DFT results

ZrSeTe (space group P3m1), sheet, 3 layers; PBE+D3(BJ); average nearest-neighbor distance 2.747 Å; separation of the outermost nuclei along the surface normal 16.12 Å; average layer spacing d_avg 6.348 Å
RhCo₂, thin film exposing the (001) face, film thickness ~12 Å, {110}-oriented with respect to the parent cubic axes, Ru in place of the outermost Co; DFT-PBEsol; average nearest-neighbor distance 2.496 Å; separation of the outermost nuclei along the surface normal 10.16 Å; minimum distance d_min from a substitution site to any atom in the rest of the slab 2.507 Å
rhombohedral GaAlO₃ (space group R3̄), (112̄0) surface plane, film 9.8 angstroms in thickness; DFT-PBEsol; average nearest-neighbor distance 1.853 Å; film thickness measured between the outermost atomic centers 9.324 Å; shortest interatomic distance 1.757 Å
Ti3MoN2 (space group Imm2), (010) surface, 4.1 Å film; DFT-r2SCAN; average nearest-neighbor distance 2.012 Å; film thickness measured between the outermost atomic centers 2.519 Å; shortest interatomic distance 1.973 Å